Computed values

TaNO in C2/m, -1.6% uniaxial strain along [001] by PBEsol -> orientationally averaged effective hole mass (harmonic average) 1.056 m_e, strain energy 3.102 meV/atom, uniaxial stress (tension positive) -4.419 GPa